First-principles data

formula  space group  case  method  remark  result
the gas-phase dissociation WOCl4(OMe2) → WCl4(OMe2) + O  -  -  B2GP-PLYP-D3(BJ)//ωB97X-D3(BJ)  not checked against measurements  bond strength (BDE, 0 K) 6.30 eV
decomposition of surface-bound SiH₃Br to surface-bound SiH₃ and bromine adatom on W(110)  -  -  harmonic transition-state theory on r2SCAN+rVV10//rev-vdW-DF2  the same calculation in rev-vdW-DF2 missed its lab check on barriers; it probably has a faster way to split; the saddle is mainly another motion than the bond's breaking; further bonds break past the saddle  log10(k1/s⁻¹), forward step, T = 200 °C 11.9; log10(k1/s⁻¹), forward step, T = 300 °C 12.2; log10(k1/s⁻¹), forward step, T = 400 °C 12.4; log10(k_rev/s⁻¹) at 300 °C, per site at unit coverages 2.9; log10 of the reactive uptake coefficient per gas-surface collision at T = 300 °C 0.0
intergranular self-diffusion in fcc rhodium along the (221)[11̄0] symmetric tilt boundary (Σ = 9)  -  -  r2SCAN  this method missed its lab check  Q along [11̄0] (formation + migration) 2.19 eV; Q along [114̄] (formation + migration) 2.19 eV; activation energy difference relative to bulk diffusion, along the easiest direction -1.51 eV
electron-induced dipolar dissociation of gaseous NbO(NH₂) into O⁻ and Nb(NH₂)⁺  -  -  CCSD(T)//ωB97X-D3(BJ)  not checked against measurements; some of this molecule's thresholds have a large triples correction  minimum energy thermochemically required for the reaction at 0 K 12.69 eV
removal of one chlorine atom from an isolated MoFCl₂ molecule to leave MoFCl  -  -  CCSD(T)//ωB97X-D3(BJ)  not checked against measurements  bond strength (BDE, 0 K) 4.03 eV
amorphous Al2O3 with 7.2 OH per nm²  -  F atom (bonded to Ti, and to Al of the surface) of intact adsorbed TiF4, coverage 0.90 per nm²  HSE06 ΔSCF on r2SCAN+rVV10 geometries  its lab check passed, but had no case like this; one small patch, and a learned potential made the glass; the surface is metastable, as it has a lower form; partly dissociated, with a bond stretched by over 18%; a bond of the surface opens  F 1s core ionization energy (relative to the vacuum level of the surface with no adsorbate, calibrated using one experimental peak) 690.02 eV
heavily doped InAs (F-43m) with 3.12% substitution of As by Se ([Se] = 5.6×10²⁰ cm⁻³)  -  neutral dopants in a periodic supercell, lattice constants fixed at the undoped r2SCAN+rVV10 values, without SOC  TASK on r2SCAN geometries  not checked against measurements  EF − EC (rigid-band approximation, undoped host at the same electron concentration) 1.256 eV; rigid-band density of states at the Fermi level of the undoped host at the same electron concentration 3.1e+21 per eV per cm³
4H-silicon carbide  P6₃mc, #186  C-site Ir (IrC), 4H polytype, quasicubic carbon site, +1 charge state, without phonon-electron scattering, orientational average  HSE06 (partly with r2SCAN force constants) + T-matrix and Boltzmann transport  the same calculation in r2SCAN missed its lab check on dopants that give free carriers; the defect's scattering is probably a little low; from a small supercell, whose images affect the defect strongly  κL at 300 K with 1 × 10¹⁷ defects/cm³ 466 W m-1 K-1; lattice thermal conductivity at 300 K for a defect concentration of 1 × 10¹⁸ cm⁻³ 436 W m-1 K-1; phonon thermal conductivity at 300 K and a defect density of 1 × 10¹⁹ cm⁻³ 333 W m-1 K-1; lattice thermal conductivity at 300 K for a defect concentration of 1 × 10²⁰ cm⁻³ 138 W m-1 K-1
bare TiN(100) slab  -  reaction [C5H4N]* + Mo(PhEt)2 → [C5H4N]Mo(PhEt)* + PhEt (Mo(PhEt)2 = bis(ethylbenzene)molybdenum) at a full inhibitor layer of pyridine (bound by pyridine → C5H4N* + ½ H2; 4.5 per nm²), less one molecule per cell,, 1.78 nm² supercell, gas pressure 10 Pa  transition-state theory on rev-vdW-DF2//r2SCAN+rVV10  not checked against measurements; from a constrained structure, not a true saddle; with estimated vibrations  log10 of the first-order rate constant for reaction of the adsorbed species, in s⁻¹, at 250 °C -11.4
reaction Ru(Me-amd)2(CO)2* + O* → Ru(Me-amd)2(CO)* + CO2* on Ru(10-11)  -  Me-amd: N,N'-dimethylacetamidinate  RPBE//rev-vdW-DF2  only an estimate, as no saddle converged  E_act vs. separately adsorbed reactants 1.54 eV
one Ar atom on free-standing pristine monolayer InSe  -  -  transition-state theory on RPBE-D3(0) on r2SCAN+rVV10 geometries  not checked against measurements; rough, by a factor of ten or more; no tunnelling  per-pore rate of crossing the membrane barrier as log₁₀(r/s⁻¹), from the free gas at 25 °C and 1 bar -84.2; per-pore rate of crossing the membrane barrier as log₁₀(r/s⁻¹), from the free gas at 400 °C and 1 bar -34.0
wurtzite GaN  P63mc  As on N's site next to B on Ga's site, in its lowest form at each charge  DD-r2SCAN  not checked against measurements  charge-state +2 relaxation volume, Fermi level pinned to the valence band edge 8.0 Å^3; charge-state +2 relaxation volume, Fermi level pinned to the conduction band edge 20.0 Å^3; formation energy shift per percent of tensile biaxial (001) strain, q = +2, at EF = EV -175 meV/%; dE_f/dε for uniaxial stress ∥ [100] (ε > 0 in tension, q = +2, EF = E_VBM, min. over orientations) -150 meV/%; formation energy change per unit tensile strain under [100] uniaxial stress, highest value over orientations, q = +2, EF at the valence band maximum 18 meV/%